Computed values

Compound	Space group	Case	Functional	Remark	Surface energy γ [J/m2]
TiRhPtZn	I-4m2	(100) surface, 6.0 Å film	vdW-DF2	doubtful: it includes the strain energy of another functional's geometry	1.48
Hf2VC3	I4/mmm	(001) surface, 13.3 Å film	HSE12s	doubtful: it includes the strain energy of another functional's geometry	1.59